DFT results

When PuSF in P4/nmm is calculated with r2SCAN, the site-projected magnetic moment of Pu is 4.57 μB and the site-projected magnetic moment of S is -0.07 μB.

We ran r2SCAN on PdAu6 in P4/mmm and found that its R at λ = 450 nm is 51 %, its R at λ = 550 nm is 53 %, its R at λ = 633 nm is 58 % and its R at λ = 650 nm is 59 %.